With HSE06, we obtain for In3GaBi4 in P-43m a density of states within about 0.4 eV of the Fermi level of 0.372 states/eV per atom.

In experiments on Cu2SiS3 (phase not stated), the band gap is 2.56 eV. With r2SCAN+rVV10, we obtain for Cu2SiS3 in No. 36 a theoretical widest gap near the Fermi level of 1.517 eV and a theoretical gap between filled and empty levels of 1.517 eV.

With PBEsol, we obtain for Ni7LiCu4 in No. 25 a formation energy of 0.01 eV per atom.

Calculations on a Br dopant on an I site in SrCaPI in No. 160 (25% Br) with HSE06 yield a lattice constant a of 4.403 Å, a lattice constant c of 22.71 Å, a mean distance from the doped site to its 6 nearest neighbours of 3.428 Å and a change in volume per atom of -1.738 %.

Calculations on neutral Ge on the As site (5-fold site) in Sr2Cu4GeAs3 in No. 115 (30-atom cell) with r2SCAN yield a mean outward shift of the defect site's first shell of neighbours of -0.038 Å and a largest shift of a host atom of 0.048 Å.

With PBEsol, we obtain for a Ba dopant on a La site in Mg9LaY2 in No. 166 (1 in 4) a substitution energy of -0.05 eV.

With HISS, we obtain for a neutral Mg-site vacancy in MgSc3N in No. 221 (35-atom cell) a density of states within about 0.4 eV of the Fermi level of 0.504 states/eV per atom.

Measurements on GeO2 (P42/mnm) find a band gap of 4.68 eV (rutile). With r2SCAN+D3(BJ), we obtain for tetragonal germanium dioxide a theoretical widest gap near the Fermi level of 2.605 eV and a theoretical gap between filled and empty levels of 2.605 eV.

Calculations on CoPt2Cu2 in No. 160 with EAM (force field) yield an elastic constant C44 of 44.70 GPa, a Poisson's ratio (Hill average) of 0.371, a longitudinal speed of sound in a polycrystal of 3.999 km/s, a transverse speed of sound in a polycrystal of 1.809 km/s and an elastic Debye temperature of 261.1 K.

Calculations on a neutral Si-site vacancy (site 2 of 3) in V3CoNi2Si3 in No. 156 (36-atom cell) with PBEsol yield a density of states within about 0.4 eV of the Fermi level of 0.884 states/eV per atom, a spin polarisation near the Fermi level of 0.66 %, a net spin moment of the cell of 0.770 μB and a largest spin moment on one atom of 0.267 μB.

With HSE06, we obtain for a Sb dopant on a Bi site in La2Sc2Bi2P in No. 139 (1 in 10) a substitution energy of -0.40 eV.

With PBEsol, we obtain for Nb2Mn2FeAl in No. 63 a volume of 13.3 Å³ per atom.